Calculated properties

RhPd₂Cs₂S₄ [Fmmm, no. 69] / r2SCAN+rVV10 shifted to the HSE06 gap / index of refraction for a-polarized light (589 nm) 2.50 / refractive index along the b axis at 589 nm 2.46 / n_c(589 nm) 2.61
Ga2Te3 [P21/c] / r2SCAN+rVV10 shifted to the HSE06 gap / n(589 nm) nearly ⊥ ab 3.23 / refractive index along the b axis at 589 nm 3.52 / refractive index at 589 nm in a direction 7° from the a axis 3.74
UCaBa₂O₆ [P2₁/c, no. 14] / r2SCAN shifted to the HSE06 gap / refractive index along the b axis at 589 nm 1.98 / refractive index at 589 nm at 46° to the c axis 1.98 / refractive index at 589 nm in a direction 10° from the a axis 2.00
FeAgNaBr₅ [C2/c, no. 15] / r2SCAN+U+rVV10 shifted to the HSE06 gap / refractive index at 589 nm at 14° to the c axis 2.01 / principal refractive index at 589 nm (41° from b) 2.06 / refractive index at 589 nm in a direction 40° from the a axis 2.10
Li2NiMn2O6 [Cmce] / r2SCAN+U shifted to the HSE06 gap / index of refraction for a-polarized light (589 nm) 2.44 / refractive index along the b axis at 589 nm 2.39 / n_c(589 nm) 2.13
PtNaRbH₆ [P312, no. 149] / r2SCAN shifted to the HSE06 gap / ordinary refractive index at 589 nm 1.75 / n_c(589 nm) 1.76
ThCaRb₂O₄ [P2/m, no. 10] / r2SCAN shifted to the HSE06 gap / refractive index at 589 nm at 36° to the c axis 1.79 / refractive index along the b axis at 589 nm 1.85 / refractive index at 589 nm in a direction 18° from the a axis 1.86
K₂TlHF₆ [P1̄, no. 2] / r2SCAN shifted to the HSE06 gap / n(589 nm) nearly ⊥ ab 1.48 / refractive index at 589 nm in a direction 21° from the a axis 1.52 / principal refractive index at 589 nm (12° from b) 1.55
RaMnCO₃F₂ [P6₃/m, no. 176] / r2SCAN+U shifted to the HSE06 gap / ordinary refractive index at 589 nm 1.71 / n_c(589 nm) 1.62
CrY₆Ge₂S₁₄ [P1, no. 1] / r2SCAN shifted to the HSE06 gap / refractive index at 589 nm in a direction 38° from the a axis 2.67 / principal refractive index at 589 nm (11° from b) 2.71 / refractive index at 589 nm in a direction 52° from the a axis 2.83
Li₂Cd₃Se₄O₁₂ [P1̄, no. 2] / r2SCAN shifted to the HSE06 gap / refractive index at 589 nm in a direction 25° from the a axis 1.81 / refractive index n for 589 nm light polarised nearly perpendicular to (010) 1.86 / refractive index at 589 nm at 22° to the c axis 1.87
LiRbP₂O₆ [Fdd2, no. 43] / r2SCAN shifted to the HSE06 gap / index of refraction for a-polarized light (589 nm) 1.54 / refractive index along the b axis at 589 nm 1.54 / n_c(589 nm) 1.53
VTaBr₆ [P3̄1m, no. 162] / r2SCAN+U+rVV10 shifted to the HSE06 gap / ordinary refractive index at 589 nm 2.17 / n_c(589 nm) 2.66
Li₈PbO₆ (octalithium plumbate) [R3̄, no. 148] / r2SCAN shifted to the HSE06 gap / ordinary refractive index at 589 nm 1.85 / n_c(589 nm) 1.89
monazite-type strontium selenate / r2SCAN shifted to the HSE06 gap / refractive index along the b axis at 589 nm 1.71 / n(589 nm) nearly ⊥ ab 1.72 / refractive index at 589 nm in a direction 8° from the a axis 1.76
C₆H₁₀Cu₄I₄N₈S₂ [P1̄, no. 2] / r2SCAN+rVV10 shifted to the HSE06 gap / refractive index at 589 nm at 22° to the c axis 1.98 / principal refractive index at 589 nm (24° from b) 2.05 / refractive index at 589 nm in a direction 8° from the a axis 2.13
ZnBiRbS₃ [P2₁/m, no. 11] / r2SCAN shifted to the HSE06 gap+SOC / refractive index at 589 nm at 17° to the c axis 2.50 / refractive index at 589 nm in a direction 32° from the a axis 2.94 / refractive index along the b axis at 589 nm 3.07
Au₂CdF₁₂ [C2/c, no. 15] / r2SCAN shifted to the HSE06 gap / n_c(589 nm) 1.79 / refractive index along the b axis at 589 nm 1.79 / refractive index n at 589 nm for polarisation normal to (100) 1.81
Sm₂LaCs₃S₆ [C2/m, no. 12] / r2SCAN+rVV10 shifted to the HSE06 gap / n(589 nm, E ⊥ ab) 2.21 / refractive index along the b axis at 589 nm 2.30 / index of refraction for a-polarized light (589 nm) 2.30
PuTlCl₄ [C2/c, no. 15] / r2SCAN+rVV10 shifted to the HSE06 gap / n(589 nm) nearly ⊥ ab 1.81 / refractive index along the b axis at 589 nm 1.83 / refractive index at 589 nm in a direction 9° from the a axis 1.86
NiTl₂Li₂F₆ [R3̄m, no. 166] / r2SCAN+U shifted to the HSE06 gap / ordinary refractive index at 589 nm 1.75 / n_c(589 nm) 1.78
Zn₂Ag₃F₇ [I4/mmm, no. 139] / r2SCAN shifted to the HSE06 gap / ordinary refractive index at 589 nm 1.67 / n_c(589 nm) 1.68
CeCsTeS [P6̄m2, no. 187] / r2SCAN+rVV10 shifted to the HSE06 gap / ordinary refractive index at 589 nm 2.39 / n_c(589 nm) 2.27
GaBa₂AsTe₅ [Pnma, no. 62] / r2SCAN+rVV10 shifted to the HSE06 gap / index of refraction for a-polarized light (589 nm) 3.32 / refractive index along the b axis at 589 nm 3.85 / n_c(589 nm) 3.92
Sn₂Ca₅As₆ [Pbam, no. 55] / r2SCAN+rVV10 shifted to the HSE06 gap / index of refraction for a-polarized light (589 nm) 3.87 / refractive index along the b axis at 589 nm 3.95 / n_c(589 nm) 3.93
Bi₆MgO₂₀As₄ [P1̄, no. 2] / r2SCAN shifted to the HSE06 gap+SOC / principal refractive index at 589 nm (23° from b) 2.13 / refractive index at 589 nm in a direction 57° from the a axis 2.17 / refractive index at 589 nm at 33° to the c axis 2.18
CsRbCl₂O₆ [C2/c, no. 15] / r2SCAN shifted to the HSE06 gap / refractive index at 589 nm at 35° to the c axis 1.46 / refractive index along the b axis at 589 nm 1.61 / refractive index at 589 nm in a direction 53° from the a axis 1.61
TcNa₃O₄ [P2/c, no. 13] / r2SCAN shifted to the HSE06 gap / n(589 nm, E ⊥ ab) 1.82 / index of refraction for a-polarized light (589 nm) 1.93 / refractive index along the b axis at 589 nm 2.41
CaNbO₂N (calcium niobium oxynitride) [Pmc2₁, no. 26] / r2SCAN shifted to the HSE06 gap / index of refraction for a-polarized light (589 nm) 2.34 / refractive index along the b axis at 589 nm 2.63 / n_c(589 nm) 2.78
CsGa(SO4)2 [P-3] / r2SCAN shifted to the HSE06 gap / ordinary refractive index at 589 nm 1.60 / n_c(589 nm) 1.61
K5EuMo4O16 [P2/m] / r2SCAN shifted to the HSE06 gap / refractive index along the b axis at 589 nm 1.80 / refractive index at 589 nm in a direction 30° from the a axis 1.82 / refractive index at 589 nm at 14° to the c axis 1.84
BaMo₂O₁₄P₃ [Cc, no. 9] / r2SCAN+U shifted to the HSE06 gap / refractive index at 589 nm at 33° to the c axis 1.95 / refractive index along the b axis at 589 nm 2.63 / refractive index at 589 nm in a direction 23° from the a axis 3.01